DFT results

r²SCAN+U predicts that a neutral O vacancy in Bi4W2TeO15 [C2/c] has a M_tot(with vacancy) − M_tot(pristine) of 0.00 Bohr magnetons.

r²SCAN+rVV10 gives In2BeS4 [Pc, no. 7] a density ρ of 3.96 g cm⁻³, a decomposition energy (negative if stable) of 41 meV/atom and a cohesive energy of the solid of 3.93 eV atom⁻¹.

r2SCAN predicts that SnO2 [Fd-3m, no. 227] has a calculated Eg (direct) of 2.63 eV. When SnO2 (tetragonal, P42/mnm) is measured, the band gap is 3.6 eV.

r2SCAN gives NaSr4AuS4 [Cmcm] a mean atomic volume of 26.9 Å3/atom.

r²SCAN+rVV10 predicts that In4Se5S [Imma] has a calculated band gap of 0.76 eV.

r2SCAN predicts that Fe2Mo3O12 [Pbcn] has a magnetic moment per atom of 0.00 μ_B/atom.

r²SCAN+U gives V2LuO6 [P-1, no. 2] a ΔEf of -2.87 eV atom⁻¹.

r2SCAN gives Ga8SbAs7 [R3m, no. 160] a ΔEf of -0.41 eV atom⁻¹.